First-principles data

Calculations on Na2Ir3B5 (C2, no. 5) with GGA-PBE yield a formation energy of -0.20 eV/atom.
With GGA-PBE, we obtain for vanadium(III) oxyfluoride (P2_1/c, no. 14) a bulk modulus of 152 GPa.
Calculations on CoNiAlSi2 (P3m1, no. 156) with r²SCAN yield a shear modulus of 102 GPa and a Young's modulus of 258 GPa.
With r2SCAN+U, we obtain for Cr3(BO3)2 (P2/m, no. 10) a calculated band gap of 2.58 eV.
With r²SCAN, we obtain for Ba3Ir2H12 (P-3m1, no. 164) a formation energy of -0.67 eV/atom.
Calculations on ZrSeS (P-3m1) with r2SCAN+rVV10 yield a volume of 24.2 Å³/atom.
With r²SCAN, we obtain for the (10-3) surface of Ba2TiO4 (P21/c) a surface energy of 0.71 J/m2.
Calculations on HgFe2NbO6 (P-1) with r2SCAN+U yield a volume of 16.8 Å³/atom.